DFT results

| crystal | symmetry | method | remark | formation energy per atom [eV per atom] |
|---|---|---|---|---|
| tetragonal La₂PbSnSe₆ | I4/m, tetragonal | GGA-PBE | - | -0.95 |
| orthorhombic Nb₃WO₈ | Immm, orthorhombic | GGA-PBEsol | - | -2.47 |
| tetragonal Y₂ScAlO₆ | P4/mmm, tetragonal | GGA-PBEsol | - | -3.23 |
| rhombohedral BaCdF₄ | R3̄m, rhombohedral | rev-vdW-DF2 | doubtful: it includes the strain energy of another functional's geometry | -3.07 |
| tetragonal HfSi₂ | I4/mmm, tetragonal | SCAN | - | -0.26 |
| orthorhombic ScSr₂TaO₆ | Pmm2, orthorhombic | GGA-PBE | - | -3.15 |
| orthorhombic Fe₇Ga₅BSi₂ | Pmma, orthorhombic | GGA-PBE | - | -0.16 |
| orthorhombic Pb₄Sn₂P₂O₁₃ | Imm2, orthorhombic | MACE-MPA-0 (machine-learned potential) | - | -1.62 |